According to DFT-PBE, the (110) surface of zinc-blende ZnSe [F-43m] (4.0 Å film) has an ionization energy of 5.7 eV. When it is measured, the ionisation energy is 6.82 eV ((110) face, photothreshold).
At the PET-OMAD-S+D3(BJ) (machine-learned potential) level, a two-dimensional (2D) nanosheet of alpha-HfNBr (number of layers: 2) shows a cleavage energy of 0.4 J/m2.
At the PBE+D3(BJ) level, a neutral Se monovacancy (site 1 of 4) in W3MoS4Se4 [Pm] (simulation box of 24 atoms) shows a computed gap between filled and empty levels of 0.096 eV.
According to DFT-PBE, the (110) surface of diaspore (HAlO2) [Pnma] (4.1 Å film) has a surface energy of 1.1 J/m2. In experiments on HAlO2 (boehmite, Cmcm), the mean surface energy is 0.5 J/m² (surface enthalpy).
At the DFT-PBE level, Ba2MnO3 [C2/c] (remark: not the ground state) shows an elastic Debye temperature of 292.0 K.
According to DFT-PBE, a substitutional Mn impurity at the Fe site in LaFeSi [P4/nmm] (1 out of 8) has a density of states within about 0.4 eV of the Fermi level of 0.883 states/eV per atom, a spin polarisation near the Fermi level of -12.97 %, a net spin moment of the cell of 2.586 μB and a largest spin moment on one atom of 2.138 μB.
According to DFT-r2SCAN, the (110) surface of AgY [Pm-3m] (15.2 Å film) has a mean distance to the nearest neighbour of 3.048 Å, a distance between the film's outermost nuclei of 12.81 Å and a shortest distance between two atoms of 2.999 Å.
According to DFT-HSE06, the Hg2ZnTe3 (100) surface [Imm2] (film 9.1 angstroms in thickness) has an electron affinity of 4.0 eV.